Simulation summary

At the r²SCAN+U level, KCo2F6 in F-43m shows a largest atomic moment of 3.12 μB, a magnetisation of 0.09 T and a lead of parallel spins over the best other order of -115 meV per magnetic atom.
According to r2SCAN, MnCoP in F-43m has a largest atomic moment of 3.22 μB, a magnetisation of 0.91 T, a size of the spin polarisation at Fermi level of 100 % and a lead of parallel spins over the best other order of 126 meV per magnetic atom. In the lab, MnCoP (Pnma) shows a saturation moment per atom of 1 μB (approximate).